DFT results

formula & space group & theory & result \\
\hline
BaZn2GaAl & I4mm & r²SCAN & dNN(Zn–Al) 2.64 Å; dNN(Zn–Ga) 2.65 Å; dNN(Ba–Ga) 3.47 Å \\
V12O29 & P-1 & r²SCAN+U & second-order elastic constant C44 24.5 GPa; second-order elastic constant C55 36.9 GPa; second-order elastic constant C66 48.8 GPa; second-order elastic constant C14 7.1 GPa; second-order elastic constant C15 0.3 GPa; second-order elastic constant C16 0.1 GPa \\
Sc3Ni7B2 & R-3m & r²SCAN & g(EF) 0.60 per eV per atom \\
Cu3ScSe3 & R-3 & r²SCAN & mh* (ab plane) 0.45 m_0; mh* (∥ c) 0.79 m_0 \\